First-principles data

## AgNiF3 (R-3)
r2SCAN+U results
mean atomic volume: 13.5 Å³/atom

## CaHf<sub>2</sub>Zr<sub>3</sub>N<sub>6</sub> (C2/m, No. 12)
DFT-r2SCAN results
average QTAIM charge of Ca: 1.35 e
average QTAIM charge of Hf: 2.16 e
average QTAIM charge of Zr: 2.01 e
average QTAIM charge of N: -1.95 e

## KPb<sub>2</sub>LaBr<sub>8</sub> (P2/m, No. 10)
r2SCAN+rVV10 shifted to the HSE06 gap results
n at 589 nm along the indicatrix axis 37° from the crystallographic c axis: 2.00
refractive index for 589 nm light polarised at an angle of 37° to the a-axis: 2.05
refractive index n along [010] at λ = 589 nm: 2.07

## Cs<sub>4</sub>SrU<sub>3</sub>O<sub>12</sub> (Im-3m, No. 229)
DFT-r2SCAN results
electron effective mass for density of states calculations: 29 m0
effective density of states in the conduction band at 300 K: 4e+21 per cm³
splitting between the lowest and second-lowest conduction bands: 0.00 eV
hole mass: 2.3 m0
m<sub>h</sub>* (DOS): 4.1 m0
effective density of states in the valence band at 300 K: 2.1e+20 per cm³

## AgNi<sub>2</sub>CoF<sub>8</sub> (Cmmm, No. 65)
r2SCAN+U results
main component V<sub>zz</sub> of the EFG tensor at Ag: 21.9 ×10²¹ V/m²
electric field gradient asymmetry η at the silver nucleus: 0.07
main component V<sub>zz</sub> of the EFG tensor at Ni: -4.28 ×10²¹ V/m²
electric field gradient asymmetry η at the nickel nucleus: 0.03
Ni quadrupolar coupling magnitude: 16.8 MHz
highest-frequency Ni NQR line: 8.38 MHz

## RbGdMnS<sub>3</sub> (Cmcm, No. 63)
r2SCAN+rVV10 results
largest spin magnetic moment in an atom-centered sphere: 6.96 μB
ΔE (lowest non-altermagnetic order minus lowest altermagnetic order): -19 meV per magnetic atom

## Ba2SnRuO6 (Fm-3m, No. 225)
DFT-r2SCAN results
Ru spin moment magnitude (with SOC): 1.10 μB

## CeIr<sub>2</sub>B<sub>2</sub> (Fddd, No. 70)
DFT-r2SCAN results
CIELAB lightness L*: 69
redness (a*): 1
CIELAB b* (+ yellow, − blue): -6
metric chroma C*<sub>ab</sub>: 6

## BaYAgTe<sub>2</sub>S (Cmcm, No. 63)
r2SCAN+rVV10 shifted to the HSE06 gap results
a-axis refractive index at 589 nm: 3.28
refractive index n along [010] at λ = 589 nm: 3.04
refractive index along the c axis at 589 nm: 2.93

## K2U3O8(TeO3)2 (P-1)
r2SCAN shifted to the HSE06 gap with spin–orbit coupling results
n at 589 nm along the indicatrix axis 10° from the crystallographic c axis: 1.87
refractive index for 589 nm light polarised at an angle of 44° to the a-axis: 1.96
refractive index for 589 nm light polarised at an angle of 31° to the b-axis: 2.00

## SrLaZn<sub>10</sub> (Pmmm, No. 47)
DFT-r2SCAN results
average QTAIM charge of Sr: 1.31 e
average QTAIM charge of La: 1.40 e
average QTAIM charge of Zn: -0.27 e

## NbAuZnAl (Pmmm)
DFT-r2SCAN results
product of resistivity and electron mean free path along the least favourable axis: 15.6 ×10⁻¹⁶ Ω m²

## Ce<sub>2</sub>NiPuS<sub>5</sub> (Cmc2<sub>1</sub>, No. 36)
DFT-r2SCAN results
ΔH<sub>f</sub>: -1.96 eV/atom

## TaNbMnFe (F-43m, No. 216)
DFT-r2SCAN results
N(E<sub>F</sub>) with SOC: 0.57 per eV per atom
cohesive energy including spin-orbit coupling: 5.43 eV/atom

## rhombohedral GdOF
DFT-r2SCAN results
mean Gd spin moment together with the spin it induces in its surroundings: 7 μB

## AgGa<sub>2</sub>Se<sub>4</sub> (P-42m, No. 111)
r2SCAN+rVV10 results
average interband dielectric loss factor ε″ over the 800–2500 nm band: 2.2